First-principles data

Within MACE-MPA-0 (machine-learned potential), hexagonal TiCu2 in P6/mmm, hexagonal is found to have a wavenumber of the lowest-lying optical phonon at the Brillouin zone centre (negative if imaginary) of 44.50 cm-1.

Within DFT-r2SCAN, rhombohedral ordered GaAs0.6Sb0.4 in R3m, rhombohedral (remark: without LO-TO splitting) is found to have an ω_max(Γ) of 263 cm-1.

orthorhombic ordered Al0.6Ga0.4P0.2As0.8 in Imm2, orthorhombic was studied in DFT (LDA), where its theoretical Eg^dir equals 1.291 eV.

Within PET-OMAD-S (machine-learned potential), rocksalt HfN in Fm-3m, cubic (remark: without LO-TO splitting) is found to have an ω_max(Γ) of 520 cm-1.